First-principles data

Crystal & Space group & System & Functional & Result \\
\hline
WHfO$_4$(010) surface & #65 & 13.9-Å-thick slab & PBE & DOS near E$_F$ (about ±0.2 eV) 0.674 states/eV per atom \\
Mn3Sn & P63/mmc & (0001) surface, 8.5 Å film & PBE & DOS near E$_F$ (about ±0.2 eV) 1.052 states/eV per atom; spin polarization near the Fermi level -5.57 %; largest local magnetic moment (spin contribution) 2.701 μB \\
WGe2 & I4/mmm & (100) surface, 11.6 Å film & PBEsol & DOS near E$_F$ (about ±0.2 eV) 0.511 states/eV per atom \\
C40 TaSi$_2$(0001) surface & #181 & 11.0-Å-thick slab & LDA & DOS near E$_F$ (about ±0.2 eV) 0.736 states/eV per atom \\
Ag & R-3m & (0001) surface, 14.6 Å film & PBE & DOS near E$_F$ (about ±0.2 eV) 0.302 states/eV per atom \\
TiZrHfN$_3$ & #44 & - & r²SCAN+rVV10 & DOS near E$_F$ (about ±0.2 eV) 0.376 states/eV per atom \\
SnZrSe$_4$ & #10 & 2D sheet, 1 ML & optB88-vdW & DOS near E$_F$ (about ±0.2 eV) 0.209 states/eV per atom \\
Al$_2$NiCo & #123 & - & RPBE & DOS near E$_F$ (about ±0.2 eV) 0.587 states/eV per atom \\
NiPdGe & #129 & - & PBE & DOS near E$_F$ (about ±0.2 eV) 0.166 states/eV per atom \\
IrMn$_3$ & #194 & - & PBEsol & DOS near E$_F$ (about ±0.2 eV) 1.099 states/eV per atom \\
NiPdSi$_2$ & #4 & - & r2SCAN & DOS near E$_F$ (about ±0.2 eV) 0.270 states/eV per atom \\
NbSeTe & #186 & - & PBE+D3(BJ) & DOS near E$_F$ (about ±0.2 eV) 0.994 states/eV per atom \\
FeCo & #187 & - & PBEsol & DOS near E$_F$ (about ±0.2 eV) 1.741 states/eV per atom; average electron speed at the Fermi level 2.517 10⁵ m/s; spin polarization near the Fermi level 11.88 % \\
FeB & - & (001) surface slab, thickness ≈ 7 Å, Ga substituted for the outermost B & LDA & DOS near E$_F$ (about ±0.2 eV) 0.750 states/eV per atom; spin polarization near the Fermi level -42.61 %; largest local magnetic moment (spin contribution) 1.511 μB \\
Mo$_2$W$_2$Ta & #139 & - & PBEsol & DOS near E$_F$ (about ±0.2 eV) 0.374 states/eV per atom \\
PtScMgSi(10$\bar{1}$0) surface & #186 & 11.2-Å-thick slab & PBEsol & DOS near E$_F$ (about ±0.2 eV) 0.379 states/eV per atom \\